First-principles data

r2SCAN run on amorphous In-Ga oxide (In:Ga = 1:2), 12 O atoms (those within 4 Å of the defect) at an O vacancy holding one H (charge +1; as H on metal; the missing O was bonded to 2 In and 2 Ga; nearest metals Ga at 1.8 Å, Ga at 2.2 Å, In at 2.3 Å, In at 2.7 Å and Ga at 3.5 Å) (remark: not checked against measurements; a learned potential made the glass; includes a lasting rearrangement of the glass; without the cell's charged background, about 0.2 eV higher per unit of positive charge) finished: mean initial-state ΔEB(O 1s) relative to the same atoms with no defect = 0.11 eV
HSE06 run on wurtzite Al0.67Sc0.33N with Mg on 8.33% of the cation sites and O on 8.33% of the anion sites, stress-free, one quasi-random Al28Sc16Mg4N44O4 cell (remark: the same calculation in r2SCAN+rVV10 missed its lab check) finished: thickness coupling coefficient kt² = 27.9 %
scalar-relativistic r2SCAN run on an isolated pair of neutral Ca and Zn atoms, lowest electronic state found, head-on collision, by centre-of-mass energy (remark: not checked against measurements) finished: distance of closest approach r0 at E = 1000 eV = 0.517 Å, distance of closest approach r0 at E = 3000 eV = 0.3481 Å
r2SCAN+rVV10 run on HNEt2 adsorbed on bare CoSi2(111), ending in a Si-Co-Si trilayer, molecularly adsorbed at 0.91 per nm² finished: deformation energy of the surface = 0.07 eV, adsorbate deformation energy = 0.24 eV, interaction energy of the deformed adsorbate and surface = -1.87 eV, E_ads,nl (nonlocal dispersion part of the adsorption energy) = -0.43 eV
LDA run on polar orthorhombic (Pca21) Hf0.5Zr0.5O2 with Ti on 3.12% of the cation sites, unstressed, a single quasi-random Zr16Hf15TiO64 supercell, uniform P reversal in which polar and spacer layers trade places (remark: not checked against measurements) finished: energy of the polarization-reversed state with respect to the starting state, for a fixed dopant arrangement = 0.3 meV per formula unit, ferroelectric polarization Ps along c, half of the total reversal 2P_s = 57.1 μC/cm2
r2SCAN on r2SCAN+rVV10 geometries run on amorphous Zr2Al2O7, one He atom, at one cell's bottleneck, in a ring of 2 Al, 2 Zr and 4 O atoms, centred 1.34 Å from the nearest atom of the undisturbed glass, closest contact He to Al 1.83 Å (remark: not checked against measurements; a learned potential made the glass; bonds of the glass change) finished: permeation activation energy EP (maximum along the most favorable pathway through the glass, measured from the free gas) = 1.93 eV, energy barrier for diffusion along the easiest path through the glass (highest point minus lowest-energy site) = 1.66 eV
optB88-vdW//rev-vdW-DF2 run on elementary step SiH4* → SiH3* + H* on Br-covered Mo(110) with 6.2 preadsorbed Br atoms per nm², slab cell with a surface area of 1.12 nm² (remark: not checked against measurements; an adsorbed state may be short-lived; it may split as it lands) finished: reaction energy E_rxn, non-interacting separate adsorbates = -0.80 eV
transition-state theory on ωB97M-V//r2SCAN+rVV10 run on amorphous SiO2 surface with an OH density of 4.1 nm⁻², bis(cyclopentadienyl)dihydridomolybdenum adsorbed, 10 Pa gas pressure, 1.45 nm² cell (remark: not checked against measurements; one patch of a glass that a learned potential made; the slab has a lower form) finished: log10 of the equilibrium fractional coverage of the molecular (non-dissociated) precursor state at 250 °C, ignoring its reactions = -1.7
harmonic transition-state theory on optB88-vdW//rev-vdW-DF2 run on reaction Ti(CH3CH(CH3)O)3N* + H* → Ti(CH3CH(CH3)O)2N* + CH3CH(CH3)OH* on N/Ti-terminated TiN(100) (remark: the same calculation in rev-vdW-DF2 missed its lab check on barriers; the saddle is only one stage's, and another may be higher; DFT didn't follow the whole path) finished: base-10 logarithm of the per-site forward rate constant in s⁻¹ at 200 °C and unit coverages = -2.9, base-10 logarithm of the per-site forward rate constant in s⁻¹ at 300 °C and unit coverages = -0.1, base-10 logarithm of the per-site forward rate constant in s⁻¹ at 400 °C and unit coverages = 1.8, 300 °C reverse rate constant per site at unit coverages, log10(k/s⁻¹) = 9.8
optB88-vdW//r2SCAN+rVV10 run on amorphous Ta2O5 surface with an OH density of 4.7 nm⁻², reaction [C4H9S]* + Ru(tmm)(CO)3 → [C4H9S]Ru(tmm)(CO)2* + CO (Ru(tmm)(CO)3 = tricarbonyl(trimethylenemethane)ruthenium) at a full inhibitor layer of butanethiol (bound by BuSH + OH* → C4H9S* + H2O; 3.1 per nm²), less one molecule per cell,, in-plane cell area 1.27 nm² (remark: not checked against measurements; an unconfirmed saddle; one patch of a glass that a learned potential made; the slab has a lower form) finished: TS energy relative to separated reactants = 0.76 eV, reaction barrier from the adsorbed state = 2.01 eV
DD-PBE0 + transition-state theory with r2SCAN prefactors run on an O vacancy in amorphous In-Ga-Zn oxide (In:Ga:Zn = 1:2:1), 171-atom sample no. 3 (remark: a learned potential made the glass; not checked against measurements; the highest saddle's energy is only estimated; corrected for the glass's own relaxation) finished: log10 of the defect diffusivity in cm²/s, charge +2, 100 °C = -23.1, log10 of the defect diffusivity in cm²/s, charge +2, 200 °C = -18.6, log10 of the defect diffusivity in cm²/s, charge +2, 300 °C = -15.7, log10 of the defect diffusivity in cm²/s, charge +2, 400 °C = -13.7
transition-state theory on PBE0-D3(BJ) run on the gas-phase reaction Rh(Me-amd)(C2H4)2 + NH3 → Rh(NH2)(C2H4)2 + HMe-amd, Me-amd: N,N'-dimethylacetamidinato (remark: not checked against measurements; the saddle lies below the separated products; the barrier from the reactants' complex may be much higher) finished: log10(k′/s⁻¹), with k′ the pseudo-first-order rate constant at 100 Pa co-reactant and 200 °C = -5.1, log10(k′/s⁻¹), with k′ the pseudo-first-order rate constant at 100 Pa co-reactant and 300 °C = -2.7, log10(k′/s⁻¹), with k′ the pseudo-first-order rate constant at 100 Pa co-reactant and 400 °C = -1.0
HSE06 run on amorphous indium gallium zinc oxide (In:Ga:Zn = 5:1:6 in atomic ratio) with interstitial oxygen, site relaxing to a peroxide at q = 0, d(O–Zn) = 2.04 Å and d(O–In) = 2.22 Å on the first O, d(O–In) = 2.36, 2.44, 2.47 Å on the second, EF = E_CBM, μ_O = ½E(O2) (remark: a learned potential made the glass; not checked against measurements, and a related check on crystals missed; a single hole may be bound too weakly; one site in one model; includes a lasting rearrangement of the glass) finished: E_form, charge state -1 = 0.54 eV
r2SCAN+rVV10 run on HfO2(001) (monoclinic phase, bare surface), etch step HCl(g) → Cl (on 2 Hf) + H (on 1 O) (HCl splitting its H-Cl bond, starting over Hf and O), 1.06 nm² slab cell (remark: the surface is metastable, as it has a lower form) finished: zero-point vibrational energy correction to the reaction energy, separated reactants to product = 0.14 eV
r2SCAN+rVV10 run on parallel bilayer of PtS2 midway between AbC AbC and AbC BcA stacking, bottom-up stacking notation, uppercase anions (remark: not checked against measurements) finished: ΔE relative to AbC AbC stacking = 32.43 meV per unit cell, distance from the top atomic plane of the lower layer to the bottom atomic plane of the upper layer = 3.096 Å
r2SCAN ΔSCF on r2SCAN+rVV10 geometries run on clean W(110) surface, C atom (in C10H10Hf; bonded to H, 2 C and Hf, and to W of the surface) of reacted HfCp2Me2 (split into C10H10Hf (on W) and 2 × CH3 (on W)), 0.88 nm⁻² coverage (remark: not checked against measurements; other products may be lower) finished: core-level C 1s binding-energy shift (relative to C bonded to H, 2 C and Hf in gaseous HfCp2Me2, after adding the adsorbate-free surface's work function) = -0.48 eV, initial-state part of the C 1s shift (relative to C bonded to H, 2 C and Hf in gaseous HfCp2Me2, after adding the adsorbate-free surface's work function) = 1.89 eV, final-state (screening) part of the C 1s shift (relative to C bonded to H, 2 C and Hf in gaseous HfCp2Me2, after adding the adsorbate-free surface's work function) = -2.37 eV
r2SCAN+rVV10 run on isolated slab with 5 metal-atom layers built from bulk ferroelectric Pca21 ZrO2 in the (111) orientation, polar axis [001], H2O-covered surfaces (3 H2O/46 Å² each) (remark: not checked against measurements) finished: distance between cation planes 1 and 2, counting from the positively polarised side = 3.002 Å, distance between cation planes 2 and 3, counting from the positively polarised side = 2.993 Å, distance between cation planes 3 and 4, counting from the positively polarised side = 2.985 Å, distance between cation planes 4 and 5, counting from the positively polarised side = 2.976 Å
transition-state theory on optB88-vdW//r2SCAN+rVV10 run on clean Ru(0001) surface, reaction CH3O3S* → CH3* + O3S* at a full inhibitor layer of methanesulfonic acid (bound by MeSO3H → CH3SO3* + ½ H2; 5.7 per nm²), in-plane cell area 1.57 nm² (remark: r2SCAN+rVV10 missed its lab check on layers' densities and losses; a product that is written as adsorbed lies loose; the products may lie far above their lowest places) finished: log10 of the back-reaction rate constant in s⁻¹ at 250 °C = 13.0
r2SCAN run on Li interstitial in a-Zn2SiO4, defect charge +1, EF at mid-gap, mean over cells (lowest-energy site in each) (remark: not checked against measurements; a learned potential made the glass) finished: solution energy with respect to elemental bulk Li = -2.84 eV, solution energy with a gas-phase Li atom as reference = -4.42 eV
ωB97X-D3(BJ) run on gaseous NbF4⁺, singlet, cation of: niobium tetrafluoride finished: Nb–F distance (center to ligand) = 1.786 Å, smallest fluorine–niobium–fluorine angle = 109 degrees, maximum F-Nb-F angle = 110 degrees
DLPNO-CCSD(T)/CBS//B3LYP-D4 plus ωB97M-V/SMD solvation run on Si–Si bond scission by OH⁻ in water for the silicon model cluster Si(OH)3–SiH3, extra explicit waters: 2, etchant: 1 M, mechanism: associative (remark: this method missed its lab check) finished: free energy of the pre-reaction complex with respect to the isolated reactants at 25 °C = -26.7 kJ/mol, Gibbs energy of activation for TS1 measured from the separated reactants (Si-O formation and H transfer, 25 °C) = 24.7 kJ/mol, G_rel of the 1st intermediate (adduct, T = 25 °C, referenced to separated reactants) = 1.7 kJ/mol, G(TS2) − G(separated reactants) for the Si–Si bond-breaking step at 25 °C = 7.4 kJ/mol, ΔG(separated reactants → Int2) at 25 °C, with the bond cleaved and a new substituent on the central atom = -29.8 kJ/mol, ΔG(TS3, H transfer) vs. separated reactants at 25 °C = -24.2 kJ/mol
transition-state theory on optB88-vdW//r2SCAN+rVV10 run on amorphous Si3N4 functionalized with fluorine at 4.3 atoms/nm² and NH at 4.3 groups/nm², reaction SiMe3(NMe2) → SiMe3* + NMe2* (opening one of the surface's Si-N bonds; SiMe3(NMe2) = (dimethylamino)trimethylsilane), 10 Pa gas pressure, 1.16 nm² cell (remark: r2SCAN+rVV10 missed its lab check on sticking probabilities; its edge-sharing tetrahedra may be unusually reactive; one patch of a glass that a learned potential made; the product can fall back, so it assumes a further step that takes 1 s; the saddle covers only part of the step; the slab has a lower form; with estimated vibrations) finished: log10 of net reaction events per site per second at 150 °C, disregarding competing reactions = -6.3, log10 of net reaction events per site per second at 250 °C, disregarding competing reactions = -8.0, log10 of net reaction events per site per second at 350 °C, disregarding competing reactions = -9.3, log10 of net reaction events per site per second at 450 °C, disregarding competing reactions = -10.3
HSE06 on r2SCAN+rVV10 geometries run on antipolar orthorhombic (Pbca) ZrO2 doped with 3.12 cat.% Mg, charge-compensated by oxygen vacancies on 1.56% of the O sites, in-plane cell vectors of the polar phase's (001) plane scaled by +2% biaxial strain, own orientation of lowest energy, one special quasi-random Zr31MgO63 cell (remark: not checked against measurements) finished: calculated band-gap energy (counting any defect levels) = 5.25 eV
LAK on r2SCAN geometries run on InGaZnO4 (amorphous, low density, 5.24 g/cm³), In atom (neighbours O at 2.08, 2.10, 2.12, 2.13 and 2.14 Å; nearest metal In at 3.23 Å; 4.66 Å from the defect) at an O vacancy (charge +1; the missing O was bonded to 2 In, 1 Ga and 1 Zn; nearest metals Ga at 1.8 Å, Zn at 2.3 Å, In at 2.4 Å, In at 3.1 Å and Ga at 3.7 Å) (remark: a learned potential made the glass; this form is never the stable one in HSE06) finished: spin-up minus spin-down s-electron count in the atomic PAW sphere = 0.005 electrons, p-projected spin density integrated over the atomic PAW sphere = 0.002 electrons, d-orbital spin population in the atom's PAW sphere = 0.001 electrons
HSE06 on r2SCAN geometries run on Ga2O3 in the amorphous state, O atom (neighbours Ga at 1.83 Å (which has 3 O), Ga at 1.85 Å (4 O), Ga at 1.85 Å (4 O); 3.69 Å from the defect) at an O vacancy holding one H (charge 0; as H on metal; the missing O was bonded to 3 Ga; nearest metals Ga at 1.7 Å, Ga at 1.8 Å, Ga at 2.4 Å, Ga at 3.0 Å and Ga at 3.2 Å) (remark: not checked against measurements; a learned potential made the glass; this form is never the stable one in HSE06) finished: ¹⁷O isotropic hyperfine coupling constant = -50.0 MHz, smallest-magnitude ¹⁷O A-tensor principal component = -34.6 MHz, ¹⁷O hyperfine tensor eigenvalue of second-largest magnitude = -34.7 MHz, largest-magnitude ¹⁷O A-tensor principal component = -80.9 MHz
rev-vdW-DF2//r2SCAN+rVV10 run on amorphous HfOF2, reaction Hf(hfac)* + 3 F* → Hf vacancy + HfF3(hfac)(g) at a top Hf atom (originally bonded to 6 F), 1.39 nm² cell (remark: not checked against measurements; a state may be metastable; one site of one small amorphous model) finished: ΔE_des of the etch product = 2.38 eV
harmonic transition-state theory on RPBE//rev-vdW-DF2 run on elementary step SiFI2* → SiFI* + I* on the Ni-terminated (100) surface of δ-Ni2Si (axes b < a < c) (remark: no saddle, as the path falls straight to the products) finished: lg(k_fwd/s⁻¹) at 200 °C = 11.0, lg(k_fwd/s⁻¹) at 300 °C = 11.2, lg(k_fwd/s⁻¹) at 400 °C = 11.4
r2SCAN+rVV10 run on pseudomorphic rhenium on iridium (100), 3 monolayers finished: Φ = 4.81 eV, nearest-neighbor distance from the first layer to substrate Ir = 2.69 Å, net Bader charge per atom of the first layer = 0.30 e, abs(ms) per atom in the topmost layer, Hirshfeld partitioning = 0.00 μ_B, surface d-band center vs. EF, top layer = -0.77 eV
r2SCAN+rVV10 run on AlF3 (amorphous), reaction AlCl2* + F* → Al vacancy + AlFCl2(g) at a top Al atom (originally bonded to 5 F), 1.39 nm² slab cell (remark: not checked against measurements; one site of one small amorphous model) finished: ΔE_des of the etch product = 4.01 eV
r2SCAN with HSE06 band edges run on cubic CaF2, titanium replacing calcium (Ti_Ca), under the most favourable growth conditions for the dopant, Δμ_Ti = -0.19 eV and Δμ_Ca = -3.08 eV relative to the elemental phases (remark: not checked against measurements) finished: formation energy in the +2 charge state with the Fermi level at the valence band maximum = -9.41 eV, formation energy in the +1 charge state with the Fermi level at the valence band maximum = -5.63 eV, formation energy in the 0 charge state with the Fermi level at the valence band maximum = 0.23 eV, formation energy in the -1 charge state with the Fermi level at the valence band maximum = 9.55 eV, formation energy in the -2 charge state with the Fermi level at the valence band maximum = 18.58 eV, energy of defect formation with the Fermi level at the gap centre = -0.91 eV
PBEsol ΔSCF on r2SCAN+rVV10 geometries run on clean (001) face of TiSi2 in the C54 structure, N atom (in C8H24N4Ta; bonded to 2 C and Ta; N-C 1.44 to 1.45 Å, N-Ta 2.03 Å) of reacted Ta(NMe2)5 (split into C8H24N4Ta (on Si and Ti) and C2H6N (on Ti)), 0.64 nm⁻² coverage (remark: not checked against measurements; the thin slab distorts; the surface is metastable, as it has a lower form; other products may be lower) finished: N 1s binding energy shift relative to the average over inequivalent N atoms bonded to 2 C and Ta in gas-phase Ta(NMe2)5, with the work function of the adsorbate-free surface added = -0.94 eV
LC-ωPBE-D3(BJ)/SMD//B3LYP-D4 run on aq. H2O2 oxidation of Ge(SiH3)(OH)2-SiH3 (Ge-Si bond, SiGe cluster model), 1 further explicit water, etchant at 1 mol/L, multistep oxidation (remark: this method missed its lab check) finished: Gibbs free energy of the product complex relative to the separated reactants at 25 °C = -433.7 kJ/mol